Calculated properties

Compound & System & Functional & Remark & Transition level above valence band of Si0.5Ge0.5 (+1/-1) [eV] \\
\hline
interstitial H near the interface of SiO2 on relaxed Si0.5Ge0.5(001) & 8.6 Å into the Si0.5Ge0.5 from interface 1, bonded to 2 Si at charge +1, bonded to 1 Si at charge -1 & DFT (r2SCAN) & one site in one model; the same calculation in HSE06 missed its lab check & 0.18 \\